First-principles data

the gas-phase ligand exchange Ni(Me-amd)2 + AlH3 → NiH(Me-amd) + AlH2(Me-amd), Me-amd: N,N'-dimethylacetamidinate by ωB97M-V//ωB97X-D3(BJ) (remark: not checked against measurements) => heat of reaction ΔH at 298 K -57.5 kJ/mol, reaction Gibbs energy Δ_rG at 100 °C and 1 bar -80.6 kJ/mol, reaction Gibbs energy Δ_rG at 200 °C and 1 bar -87.9 kJ/mol, reaction Gibbs energy Δ_rG at 300 °C and 1 bar -95.4 kJ/mol, reaction Gibbs energy Δ_rG at 400 °C and 1 bar -103.1 kJ/mol
RuF5 + HCOOH → Ru(HCOO)F4 + HF (gas-phase protonolysis) by r2SCAN-D4//ωB97X-D3(BJ) (remark: the same calculation in ωB97M-V missed its lab check on transition metals' reaction enthalpies) => heat of reaction ΔH at 298 K -88.4 kJ/mol
Ga(CH3)I2 + HI → GaI3 + CH4 (gas-phase protonolysis) by PW6B95-D3(BJ)//ωB97X-D3(BJ) => heat of reaction ΔH at 298 K -127.6 kJ/mol
abstraction reaction Ga(C2H5)3 + Cl → Ga(C2H4)(C2H5)2 + HCl in the gas phase by r2SCAN-D4//ωB97X-D3(BJ) => heat of reaction ΔH at 298 K -74.1 kJ/mol
the gas-phase protolysis RuCp2 + CH3CH2OH → Ru(CH3CH2O)Cp + CpH by r2SCAN-D4//ωB97X-D3(BJ) (remark: the same calculation in ωB97M-V missed its lab check on transition metals' reaction enthalpies) => heat of reaction ΔH at 298 K 233.0 kJ/mol
gas-phase protolysis Cu(acac)2 + (CH3)3CNH2 → Cu((CH3)3CNH)(acac) + Hacac, Hacac: acetylacetone (enol), acac: acetylacetonate by r2SCAN-D4//ωB97X-D3(BJ) (remark: the same calculation in ωB97M-V missed its lab check on transition metals' reaction enthalpies) => heat of reaction ΔH at 298 K 84.1 kJ/mol
Ta(CH3O)2Br3 + CH3OH → Ta(CH3O)3Br2 + HBr (gas-phase protonolysis) by PBE0-D3(BJ)//ωB97X-D3(BJ) (remark: the same calculation in ωB97M-V missed its lab check on transition metals' reaction enthalpies) => heat of reaction ΔH at 298 K -3.5 kJ/mol
gas-phase silylation Ta((CH3)3CN)(N(CH3)2)3 + SiH2Cl2 → Ta((CH3)3CN)(N(CH3)2)2(SiHCl2) + HN(CH3)2 by r2SCAN-D4//ωB97X-D3(BJ) (remark: not checked against measurements) => heat of reaction ΔH at 298 K 57.0 kJ/mol